Computed values

Within ωB97M-V//ωB97X-D3(BJ), the gas-phase dissociation Hf(NiPr2)(OMe)3⁺ → Hf(NiPr2)(OMe)2⁺ (rearranged) + OCH3 (remark: not checked against measurements) is found to have a dissociation energy D_0 of 3.53 eV.